DFT results

MnAuZn6 (P4/mmm, No. 123), Ni_Au, substituted fraction x = 1/4
functional: SOGGA
density of states within about 0.4 eV of the Fermi level: 0.350 states/eV per atom
spin polarisation near the Fermi level: -20.61 %
net spin moment of the cell: 12.95 μB
largest spin moment on one atom: 3.162 μB

CoNi7Ge4 (Pm, No. 6)
functional: GGA-PBEsol
density of states within about 0.4 eV of the Fermi level: 0.502 states/eV per atom

IrPd3Al4 (R3), Ga substituting for Al (next to 6 Al, 2 Ir and 5 Pd), 1 in 16
functional: r²SCAN
density of states within about 0.4 eV of the Fermi level: 0.368 states/eV per atom

Ti2Pt2Cu2InAl (P-4m2), W substituting for Ti (14-fold site), 1 in 8
functional: GGA-PBEsol
density of states within about 0.4 eV of the Fermi level: 0.408 states/eV per atom